Computed values

With transition-state theory on optB88-vdW//r²SCAN+rVV10, we obtain for the reaction O-[C4H12NSi]* + Ru(acac)3 → O-Ru(acac)2* + [C4H12NSi]acac (Ru(acac)3 = tris(acetylacetonato)ruthenium) at a full inhibitor layer of bis(dimethylamino)dimethylsilane (bound by SiMe2(NMe2)2 + H* → SiC4H12N* + C2H7N; 2.1 per nm²), less one molecule per cell, on amorphous SiO2 film surface with an areal OH density of 4.1/nm² (A = 1.45 nm², P = 10 Pa) (remark: not checked against measurements; one patch of a glass that a learned potential made; the reference layer relaxed to a lower form; the slab has a lower form; with estimated vibrations) a common logarithm of the net per-site reaction rate in s⁻¹ at 150 °C, competition from other reactions ignored of -32.3, a common logarithm of the net per-site reaction rate in s⁻¹ at 250 °C, competition from other reactions ignored of -24.3 and a common logarithm of the net per-site reaction rate in s⁻¹ at 350 °C, competition from other reactions ignored of -20.9.